First-principles data

H₃O⁺-mediated Mo–O bond hydrolysis in MoO₂(OH)–OMoO₂OH (MoO₃ cluster model) in aqueous solution, 2 further explicit waters, etchant at 1 mol/L, hydrolysis by ωB97M-V/SMD//B3LYP-D4 (remark: this method missed its lab check; the change with temperature is unreliable; the metal has fewer neighbors than in many solids, so may react far more easily than its film; the metal may hold too few waters; ωB97M-V's barriers on metals are below measured ones; forms with a further bridge, which can be much lower, were left out) => Gibbs energy of activation at 80 °C taken as the largest increase from the reactants or any preceding minimum 58.2 kJ/mol, log10 of the Eyring rate constant per bond (s⁻¹) at 80 °C and 1 M etchant 4.3, Gibbs energy of activation at 160 °C taken as the largest increase from the reactants or any preceding minimum 73.4 kJ/mol, log10 of the Eyring rate constant per bond (s⁻¹) at 160 °C and 1 M etchant 4.1
one V atom on free-standing monolayer 1H-MoSe2 with a vacancy of one Mo and three of its Se neighbours (cut from the upper face), where it lands from above by r2SCAN+rVV10 (remark: this method missed its lab check) => z (mid-plane of the sheet = 0) 0.21 Å